formula & space group & system & functional & defect formation energy for a midgap Fermi level, minimized over the allowed atomic chemical potentials [eV] \\
\hline
Ag$_{2}$Zn(CO$_{3}$)$_{2}$ & R$\bar{3}$ & point defect Tl$_\text{Zn}$ & the study of a defect (r2SCAN, against HSE06's band edges) & 0.72 \\